1. In2GaAs2Sb (P-3m1): DFT-HSE06 electronic density of states near the Fermi level (within about 0.2 eV) 0.369 states/eV per atom
2. LaRu (P63/mmc), (11-20) surface, 4.9 Å film: HISS electronic density of states near the Fermi level (within about 0.2 eV) 0.618 states/eV per atom
3. AgPS (Pnma), (100) surface, 5.9 Å film: optB88-vdW electronic density of states near the Fermi level (within about 0.2 eV) 0.073 states/eV per atom
4. CrIr3 (P63/mmc), (0001) face, 6.4 Å film: vdW-DF-C09 (remark: doubtful) electronic density of states near the Fermi level (within about 0.2 eV) 1.327 states/eV per atom, spin polarisation near the Fermi level 4.94 %, highest spin magnetic moment among all atomic sites 1.724 μ_B
5. BaPdSiGe2 (I4mm), (100) surface, 6.8 Å film: DFT-PBEsol (remark: doubtful) electronic density of states near the Fermi level (within about 0.2 eV) 0.492 states/eV per atom
6. AgCu9 (Pmmm), (110) face, 6.3 Å film: DFT-PBEsol (remark: doubtful) electronic density of states near the Fermi level (within about 0.2 eV) 0.289 states/eV per atom
7. Ca2RhAl3 (P63/mmc), (10-10) surface, 9.6 Å film: DFT-HSE06 electronic density of states near the Fermi level (within about 0.2 eV) 0.414 states/eV per atom
8. Hf2RuZn (P4/mmm), (110) face, 9.1 Å film: r²SCAN+SOC (remark: doubtful) electronic density of states near the Fermi level (within about 0.2 eV) 0.556 states/eV per atom
9. Ru2PtGa3, (010)-oriented slab, about 13 Å thick ({110} on the underlying cubic axes), with Fe for the outermost Ru: rMS-RPBEl (remark: doubtful) electronic density of states near the Fermi level (within about 0.2 eV) 0.448 states/eV per atom
10. NbIr2 (I41/amd), (101) face, 7.7 Å film: N12 electronic density of states near the Fermi level (within about 0.2 eV) 0.815 states/eV per atom
11. Pt2Cu3Al2 (R3m), (11-20) surface, 5.5 Å film: DFT-r2SCAN electronic density of states near the Fermi level (within about 0.2 eV) 0.365 states/eV per atom
12. Y4Ag3Zn (P4/mmm), (110) face, 12.6 Å film: DFT-HSE06 electronic density of states near the Fermi level (within about 0.2 eV) 0.679 states/eV per atom
13. ScZrGe (P4/nmm), (001) face, 15.0 Å film: GAM electronic density of states near the Fermi level (within about 0.2 eV) 0.761 states/eV per atom
14. Ti2Ag3 (P4/nmm), (100) face, 10.0 Å film: DFT-HSE06 electronic density of states near the Fermi level (within about 0.2 eV) 0.390 states/eV per atom, spin polarisation near the Fermi level -25.90 %, highest spin magnetic moment among all atomic sites 1.635 μ_B
15. AuAg5 (P-62m), (10-10) face, 12.9 Å film: DFT-r2SCAN electronic density of states near the Fermi level (within about 0.2 eV) 0.248 states/eV per atom
16. NbPt2 (I4/mmm), (110) surface, 4.8 Å film: vdW-DF-cx electronic density of states near the Fermi level (within about 0.2 eV) 0.798 states/eV per atom